We ran PBE+D3 on ordered Sn0.25Ge0.75 [No. 160] (-1% uniaxial strain along [11-20]) and found that its density of states within about 0.2 eV of the Fermi energy is 0.058 states/eV per atom.

When NbWO5 [No. 107] (at 8 GPa) is calculated with DFT-PBEsol, the density of states within about 0.2 eV of the Fermi energy is 0.251 states/eV per atom.